DFT results

- ordered In<sub>0.5</sub>Ga<sub>0.25</sub>Al<sub>0.25</sub>N (#8), +1.5% [100] uniaxial strain: PBEsol mean electron mass 0.08 electron masses